3C-SiC (F-43m), Ca on C's site by r2SCAN with HSE06 band edges -> max. stable charge state q 4 e, lowest stable charge state 0.00 e
beta-Ga$_{2}$O$_{3}$, $\mathrm{Nb_{Ga}}$, Wyckoff position 4i, 6-fold coordinated by O, average bond length 2.00 Å by DD-RSH-CAM (remark: a lower state may be missing; a further charge may be stable) -> max. stable charge state q 2 e, lowest stable charge state 0.00 e
sphalerite ZnSe, $\mathrm{F_{Se}}$ by DD-RSH-CAM (remark: this method missed its lab check) -> max. stable charge state q 1 e, lowest stable charge state -1 e
anatase TiO$_{2}$, $\mathrm{N_{O}}$ by DD-RSH-CAM (remark: a further charge may be stable; this method missed its lab check) -> max. stable charge state q 5 e, lowest stable charge state -1 e
tetragonal HfO$_{2}$, $\mathrm{Al_{Hf}}$ by r2SCAN with HSE06 band edges (remark: this method missed its lab check) -> max. stable charge state q 1 e, lowest stable charge state -1 e
rhombohedral YOF, $\mathrm{Sb_{Y}}$ by DD-RSH-CAM (remark: a further charge may be stable) -> max. stable charge state q 2 e, lowest stable charge state 0.00 e
cubic Y$_{2}$O$_{3}$ (Ia-3), $\mathrm{F_{i}}$ by HSE06 hybrid DFT (remark: a lower state may be missing; the guest may have taken a host atom's site; a further charge may be stable; this method missed its lab check) -> max. stable charge state q 1 e
GaInZnO$_{4}$ (R3m), $\mathrm{Zr_{In}}$ by HSE06 hybrid DFT (remark: a further charge may be stable; this method missed its lab check) -> max. stable charge state q 1 e, lowest stable charge state 0.00 e
HfZrO4 (P21), Y on Hf's site, an ordered alloy by HSE06 hybrid DFT (remark: not checked against measurements) -> max. stable charge state q 1 e, lowest stable charge state -1 e
3R-MoS$_{2}$ (R3m), $\mathrm{Si_{Mo}}$ by HSE06 hybrid DFT -> max. stable charge state q 0.00 e, lowest stable charge state -2 e
3R-InSe, $\mathrm{H_{i}}$ by r2SCAN+rVV10 with HSE06 band edges (remark: a lower state may be missing) -> max. stable charge state q 1 e, lowest stable charge state -1 e
cubic GaAs, $\mathrm{Si_{Ga}}$ by r2SCAN with HSE06 band edges (remark: this method missed its lab check) -> max. stable charge state q 1 e, lowest stable charge state 0.00 e
polar orthorhombic ZrO$_{2}$, $\mathrm{Co_{i}}$ by HSE06 hybrid DFT (remark: a lower state may be missing; a charge may not be stable; a further charge may be stable; the carriers may be the host's own; this method missed its lab check) -> max. stable charge state q 4 e
Al$_{7}$BN$_{8}$ (Cm), $\mathrm{P_{i}}$, chemically ordered alloy by r2SCAN with HSE06 band edges (remark: a lower state may be missing; a further charge may be stable) -> max. stable charge state q 3 e, lowest stable charge state -3 e
zinc-blende AlAs, $\mathrm{Ge_{As}}$ by r2SCAN with HSE06 band edges (remark: this method missed its lab check) -> max. stable charge state q 1 e, lowest stable charge state -1 e
alpha-Si$_{3}$N$_{4}$, $\mathrm{Nb_{Si}}$, Wyckoff position 6c, coordinated by 4 N at an average distance of 1.74 Å by r2SCAN with HSE06 band edges (remark: a further charge may be stable; this method missed its lab check) -> max. stable charge state q 1 e, lowest stable charge state -3 e
sapphire (Al$_{2}$O$_{3}$), $\mathrm{Ni_{i}}$ by r2SCAN with HSE06 band edges (remark: a lower state may be missing; the carriers may be the host's own; a charge may not be stable) -> max. stable charge state q 4 e
α-GeTe (R3m), $\mathrm{Cl_{Te}}$ by DD-RSH-CAM (remark: this method missed its lab check) -> max. stable charge state q 1 e, lowest stable charge state 0.00 e
MgO (Fm-3m), $\mathrm{N_{i}}$ by HSE06 hybrid DFT (remark: a lower state may be missing; a further charge may be stable; the carriers may be the host's own; a charge may not be stable; this method missed its lab check) -> max. stable charge state q 3 e